Calculated properties

compound & symmetry & system & method & remark & surface energy [J m⁻²] \\
\hline
trigonal Ni$_3$Au$_2$CuSn$_6$ & P$\bar{3}$1m, no. 162 & (10$\bar{1}$0) surface, 18.3 Å film & GGA-PBEsol & - & 1.13 \\
Ca4YIn5 & P4/mmm & (110) surface, 10.7 Å film & HSE & doubtful: it includes the strain energy of another functional's geometry & 0.72 \\
tetragonal LaNiCuSi$_2$ & I$\bar{4}$m2, no. 119 & (100) surface, 6.1 Å film & AM05 & doubtful: it includes the strain energy of another functional's geometry & 1.77 \\
tetragonal Ti$_3$Pd$_4$ & I4/mmm, no. 139 & (001) surface, 10.2 Å film & PET-OMAD-S (machine-learned potential) & - & 2.31 \\
D03-type V$_3$Al & - & (110) surface, 8.5 Å film & vdW-DF-C09 & doubtful: it includes the strain energy of another functional's geometry & 2.70 \\
monoclinic Cd3SSeTe(0 1 0) & Cc, #9 & 7.5 Å thick & HSE & - & 0.26 \\
Zr2PdAl3 & P63/mmc & (10-10) surface, 13.9 Å film & EAM (force field) & - & 1.25 \\
α-cristobalite GeO$_2$ & - & (100) surface, 10.0 Å film & TM & doubtful: it includes the strain energy of another functional's geometry & 0.45 \\
trigonal BaOsFeO$_6$ & P312, no. 149 & (11$\bar{2}$0) surface, 10.2 Å film & r²SCAN & doubtful: the reference from which the result counts may be unsound & 0.32 \\
tetragonal Sc$_4$Zr$_5$ & I4/mmm, no. 139 & (110) surface, 13.5 Å film & WC & doubtful: it includes the strain energy of another functional's geometry & 1.24 \\
tetragonal Ta$_2$Ru$_3$IrAl$_2$ & P4mm, no. 99 & (110) surface, 4.3 Å film & GGA-PBEsol & - & 2.40 \\
trigonal KBiS$_2$ & P$\bar{3}$m1, no. 164 & (10$\bar{1}$0) surface, 7.0 Å film & MS1 & doubtful: it includes the strain energy of another functional's geometry & 0.26 \\
tetragonal Tl$_2$ZnF$_4$ & I4/mmm, no. 139 & (100) surface, 4.1 Å film & r²SCAN & - & 0.28 \\
tetragonal SrRuSn$_3$ & I4mm, no. 107 & (100) surface, 9.6 Å film & optB86b-vdW & doubtful: it includes the strain energy of another functional's geometry & 0.90 \\
tetragonal ZrCrB & P4/nmm, no. 129 & (001) surface, 20.1 Å film & LDA & - & 2.00 \\
hexagonal MgV$_4$AlC$_2$ & P$\bar{6}$m2, no. 187 & (11$\bar{2}$0) surface, 7.3 Å film & GGA-PBEsol & - & 2.89 \\
tetragonal Ti$_2$NbGe$_2$ & P4/mbm, no. 127 & (100) surface, 6.8 Å film & GGA-PBEsol & - & 2.51 \\
cubic AuNiSb & F$\bar{4}$3m, no. 216 & (110) surface, 6.4 Å film & r²SCAN & - & 0.93 \\
monoclinic Sc$_6$Se$_5$S & C2/m, no. 12 & (010) surface, 11.4 Å film & r²SCAN & - & 0.84 \\
Ti4VGa5 & P4/mmm & (110) surface, 7.7 Å film & HSE & doubtful: it includes the strain energy of another functional's geometry & 1.71 \\
trigonal SrLaZn$_2$Si$_2$ & P$\bar{3}$m1, no. 164 & (11$\bar{2}$0) surface, 4.2 Å film & HISS & doubtful: it includes the strain energy of another functional's geometry & 1.14 \\
tetragonal TiNbMoAl & P4mm, no. 99 & (110) surface, 6.9 Å film & r²SCAN & - & 2.32 \\
tetragonal BaAg$_4$As$_2$ & P4$_2$/mnm, no. 136 & (001) surface, 6.4 Å film & GGA-PBEsol & - & 0.82 \\
orthorhombic Ti$_3$MoCo$_2$Si$_3$ & Amm2, no. 38 & (010) surface, 21.5 Å film & HSE & doubtful: it includes the strain energy of another functional's geometry & 2.82 \\
monoclinic V$_9$W & P2$_1$/m, no. 11 & (010) surface, 4.2 Å film & WC & doubtful: it includes the strain energy of another functional's geometry & 2.92 \\
rhombohedral Ir$_4$Rh & R$\bar{3}$m, no. 166 & (10$\bar{1}$1) surface, 4.7 Å film & vdW-DF-C09 & doubtful: it includes the strain energy of another functional's geometry & 3.80 \\
rhombohedral AgInSe$_2$ & R3m, no. 160 & (11$\bar{2}$0) surface, 4.3 Å film & r2SCAN+D3(BJ) & - & 0.31 \\
trigonal Ti$_4$CP$_2$N & P$\bar{3}$m1, no. 164 & (11$\bar{2}$0) surface, 7.8 Å film & HSE & doubtful: it includes the strain energy of another functional's geometry & 2.24 \\
trigonal PbSnS$_2$ & P$\bar{3}$m1, no. 164 & (10$\bar{1}$0) surface, 8.3 Å film & PET-OMat-S (machine-learned potential) & doubtful: the cells may differ in a second way, such as a distortion that only some of them made, so their differences needn't come from the stated change & 0.31 \\
tetragonal TiRu$_2$Pt$_2$Al$_3$ & P4mm, no. 99 & (110) surface, 4.4 Å film & GGA-PBEsol & - & 2.02 \\
hexagonal TaIrCo & P6$_3$/mmc, no. 194 & (10$\bar{1}$0) surface, 3.7 Å film & HISS+SOC & doubtful: it includes the strain energy of another functional's geometry & 2.86 \\
rhombohedral Pd$_3$AuSn$_2$Sb$_6$ & R$\bar{3}$, no. 148 & (0001) surface, 11.3 Å film & PET-OMAD-S (machine-learned potential) & - & 0.70 \\